Computed values

barium magnesium copper arsenide (BaMgCuAs2) (I-4m2, tetragonal), (100) surface, 8.4-Å-thick slab; DFT-PBEsol; surface energy γ: 0.77 J/m2